Computed values

Task: estimate the r2SCANh result for ordered Ga<sub>0.5</sub>Al<sub>0.5</sub>Sb<sub>0.8</sub>As<sub>0.2</sub> (space group #3).
Answer: V/N 27.6 Å³ per atom

Q: What does r2SCAN+rVV10 give for W<sub>4</sub>Al<sub>3</sub>B<sub>4</sub> (tungsten aluminum boride) (space group #71)?
A: The V/N is 11.4 Å³ per atom.

Task: estimate the r2SCANh result for CoBO<sub>3</sub> (space group #167).
Answer: V/N 7.7 Å³ per atom

Q: What does r2SCAN give for Cu2ZnGaAlSe5 (space group P1)?
A: The V/N is 21.9 Å³ per atom.

Q: What does r2SCAN give for Mg<sub>2</sub>Ti<sub>5</sub>N<sub>7</sub> (magnesium titanium nitride) (space group #12)?
A: The V/N is 9.5 Å³ per atom.

Q: What does r2SCAN give for La4Ge3 (space group I-43d)?
A: The V/N is 29.6 Å³ per atom.

Task: estimate the r2SCAN result for HfTiMoO<sub>7</sub> (hafnium titanium molybdenum oxide) (space group #63).
Answer: V/N 12.7 Å³ per atom

Q: What does r2SCAN give for ordered Mg<sub>0.5</sub>Cd<sub>0.5</sub>S (space group #115)?
A: The V/N is 24.0 Å³ per atom.

Q: What does PBEsol give for MgCu<sub>2</sub>Si<sub>2</sub> (magnesium copper silicide) (space group #139)?
A: The V/N is 14.8 Å³ per atom.

Task: estimate the r2SCAN+U result for AlMoO<sub>3</sub> (aluminum molybdenum oxide) (space group #194).
Answer: V/N 10.5 Å³ per atom

Task: estimate the r2SCAN result for Ba<sub>2</sub>PtIrO<sub>6</sub> (barium platinum iridium oxide) (space group #12).
Answer: V/N 15.4 Å³ per atom

Q: What does r2SCAN give for ScHf2Ta3C6 (space group C2/m)?
A: The V/N is 11.7 Å³ per atom.